Computed values

Σ13 (320)[001] symmetric tilt grain boundary in fcc Cu, pulled along its normal at 0 K with the lateral lattice held, 50-site bicrystal 3.6 Å across at its narrowest with boundaries 13 Å apart, 450 eV cutoff, strain counted from the clean bicrystal's length, tension positive
functional: DFT-PBEsol
normal stress (at 0% strain): -1.0 GPa
normal stress (at 3% strain): 4.8 GPa
normal stress (at 6% strain): 9.5 GPa
normal stress (at 9% strain): 13.2 GPa
normal stress (at 12% strain): 16.2 GPa
normal stress (at 15% strain): 18.5 GPa

GaAs(110), with one OH on each top Ga and one H on each top As, C atom (in C2H5Zn; bonded to 3 H and C) of the adsorbed product of the step O-H* + ZnEt2 → O-ZnEt* + C2H6, coverage 0.74 per nm²
functional: HSE06 ΔSCF on r2SCAN+rVV10 geometries
remark: its lab check passed, but had no case like this; the surface is metastable, as it has a lower form; the product may have lower forms
core-level C 1s binding energy (from the vacuum level of the adsorbate-free surface, calibrated to one measured line): 289.25 eV

clean iridium (111) surface, ordered monolayer of the carboxylic acid C7HF5O2 (R-COOH → RCOO* + ½ H2, R = pentafluorophenyl), 2.62 molecules per nm², 1 per cell
functional: rev-vdW-DF2
remark: this kind of calculation missed its lab check
monolayer thickness (from the uncoated surface's top atom to the molecules', not counting H): 8.4 Å

AlTi2C [P63/mmc], vacancy-mediated Au diffusion, on Al's site, paired with a vacancy of Al
functional: PBEsol on r2SCAN geometries
remark: not checked against measurements
solute-vacancy binding energy (positive if they attract): 0.21 eV

bixbyite indium oxide, substitutional Be on the In site, charge -1, C1 symmetry, local vibrational mode: the 2nd highest of 3 found about its light atoms
functional: DFT-r2SCAN
remark: its lab check passed, but had no case like this
isotope shift of the harmonic wavenumber (¹⁸O in place of ¹⁶O at an O 1.62 Å from the defect's Be): -6.2 cm-1

interstitial H near the interface of HfO2/SiO2 on Si0.5Ge0.5(001) strained to Si, 0.6 Å into the amorphous SiO2 from interface 1, the upper (001) face of Si0.5Ge0.5 against SiO2, bonded to 1 Ge + 1 Si at charge +1, bonded to 1 Si at charge -1
functional: DFT-r2SCAN
remark: one site in one model; its rebonding leaves an atom further out short of a bond; its depth differs with its charge; the same calculation in HSE06 missed its lab check
effective correlation energy U (charge 0): 0.19 eV

outward Cl diffusion at Ru(0001), 1.7 Cl atoms/nm², from its most stable site 2.15 to 4.3 Å deep to that on the surface
functional: rev-vdW-DF2
remark: not checked against measurements; metastable, as a structure with a displaced host atom lies over 1 eV lower; the saddle leads to a state with a displaced host atom; not the effective barrier, as the route passes a lower minimum that would trap the atom
energy of the saddle point relative to the starting site (without zero-point energy): 0.10 eV

Cl_O in amorphous In-Zn oxide (In:Zn = 1:1), at an O site originally bonded to Zn at 1.93 Å, In at 2.11 Å, In at 2.13 Å, In at 2.62 Å
functional: HISS
remark: a learned potential made the glass; not checked against measurements; one site in one model; includes a lasting rearrangement of the glass
Fermi level, counted upwards from the conduction band minimum, at which the ion takes two electrons and parts into a neutral O vacancy and a distant ion (charge +1): 0.98 eV

Ga-vacancy defect near the interface of a pseudomorphically strained Al0.25Ga0.75N epilayer on GaN(0001), 1.6 Å into the GaN from interface 2, the N face, (000-1), of GaN against Al0.25Ga0.75N, at a site bonded to 4 N
functional: DFT-HSE06
remark: one site in one model; the defect moves or rebonds away from this site
net spin moment (charge state +3): 0.00 μB
shortest distance across the vacancy, N-N (charge state +3): 1.26 Å

(101)-oriented alpha-cristobalite SiO2 with a silanol number of 4.9 OH/nm2 (all single silanols), reaction O-SiMe2Cl* + H2O → O-SiMe2(OH)* + HCl (co-reactant's ligand exchange; following O-H* + SiMe2Cl2 → O-SiMe2Cl* + HCl; the grafted Si is bonded to one O of the surface), 1.63 nm² cell
functional: r2SCAN+rVV10
Si-O distance at the transition state (a bond that the reaction forms): 1.94 Å
H-O distance at the transition state (a bond that the reaction forms): 1.61 Å
H-Cl distance at the transition state (a bond that the reaction forms): 2.16 Å
O-H distance at the transition state (a bond that the reaction breaks, shorter of two): 0.98 Å
O-H distance at the transition state (a bond that the reaction breaks, longer of two): 1.00 Å
Si-Cl distance at the transition state (a bond that the reaction breaks): 2.38 Å

4H-silicon carbide [P63mc], F–Mg defect pair (F_{i}–Mg_{Si}), 4H polytype, charge 0, spin 1/2, on the quasi-cubic site of Si, about Cs symmetry, nucleus: C with 4 Si at 1.86 to 1.89 Å, 2.92 Å from the atom with the most spin, mean of 2 alike
functional: PBEsol on HSE06 geometries
isotropic ¹³C hyperfine coupling a: 4.03 MHz
axial ¹³C hyperfine coupling b (A∥ = a + 2b): 2.26 MHz
net spin on the atom (in its Voronoi cell): 0.018 electrons

bilayer of α-In2Se3-type Al2Se3 (fourfold side down) in AbBcA AbBcA stacking, sites lettered from the bottom, anions in capitals
functional: optB86b-vdW
remark: not checked against measurements; rough, as the gap is nearly or fully closed
electrostatic potential step (vacuum above minus below): -3317.1 mV

β-Si3N4(0001) with NH2 at 6.0 × 10¹⁴ cm⁻² and NH at 6.0 × 10¹⁴ cm⁻², reaction Al-N-H* + TaCl5 → Al-N-TaCl4* + HCl (next cycle's ligand exchange; following N-H* + AlMe3 → N-AlMe2* + CH4 and then N-AlMe2* + NH3 → N-AlMe(NH2)* + CH4 and then N-AlMe(NH2)* + NH3 → N-Al(NH2)2* + CH4; the grafted Al is bonded to one N and two NH2 of the surface), 1.50 nm² cell
functional: r2SCAN+rVV10
remark: not checked against measurements
reaction energy (from the separated reactants to the separated products): -1.30 eV
reaction energy (from the separated reactants to the separated products, at the best site found): -1.53 eV
reaction energy (from the separated reactants to the adsorbed products, before desorption): -1.72 eV
desorption energy of the gaseous product: 0.43 eV

amorphous oxide of In and Zn in the atomic ratio 1:3, O atom (neighbours Zn at 1.89 Å (which has 3 O), Zn at 1.95 Å (4 O), Zn at 1.97 Å (5 O), In at 2.14 Å (5 O); 2.17 Å from the defect) at an O vacancy (charge 0; the missing O was bonded to 1 In and 3 Zn; nearest metals In at 1.7 Å, Zn at 1.8 Å, Zn at 2.1 Å, Zn at 2.5 Å and In at 3.3 Å), 1 eV broadening, energy scale calibrated to ZnO's measured peak
functional: LAK with a full core hole on r2SCAN geometries
remark: such values missed their lab check; a learned potential made the glass; it may ionize in a larger cell
onset of the O K-edge absorption (where the cross-section reaches 0.25 Mb): 531.65 eV
centroid of the O K-edge absorption (over 528 to 548 eV): 539.03 eV
peak energy of the O K-edge absorption (1st of 3 peaks): 535.3 eV
peak energy of the O K-edge absorption (2nd of 3 peaks): 537.0 eV
peak energy of the O K-edge absorption (3rd of 3 peaks): 542.7 eV

a free-standing (010) film of 6 cation layers cut from antipolar orthorhombic (Pbca) HfO2, indexed on a 10.0 × 5.2 × 5.0 Å cell, with 2 × (O replaced by 2 F) on each face per 50 Å² cell
functional: r2SCAN+rVV10
remark: not checked against measurements
surface energy (mean of both faces, relative to the crystal and free HF and H2O at 0 K): 0.16 J/m2
energy relative to the bulk monoclinic (P21/c) phase and free HF and H2O at 0 K: 66.4 meV per cation
energy of the crystal that it was cut from relative to the bulk monoclinic (P21/c) phase: 24.0 meV per cation
magnitude of the difference between its faces' vacuum levels: 0.00 eV

TiO(CH3CH(CH3)O)3 adsorbed on N/Ti-terminated TiN(100)
functional: RPBE//rev-vdW-DF2
remark: the same calculation in rev-vdW-DF2 missed its lab check
formation energy (against Ti(s), CH4(g), H2O(g) and H2(g)): 2.97 eV